First-principles data

transition-state theory on r2SCAN+rVV10 predicts that the reaction C6H13S* → C6H13* + S* at a full inhibitor layer of hexanethiol (bound by HexSH → C6H13S* + ½ H2; 6.1 per nm²) on bare tungsten(110) (simulation cell cross-section 1.48 nm²) (remark: this method missed its lab check on layers' densities and losses; the reference surface relaxed to a lower form) has a kB T² d ln k_fwd/dT at 250 °C of 0.48 eV, a log10 A_fwd (pre-exponential in s⁻¹, T = 250 °C) of 13.1, a log10(kf/s⁻¹) at 250 °C of 8.5 and a lg(rf / s⁻¹) per site, reverse reaction excluded, T = 250 °C of 8.5.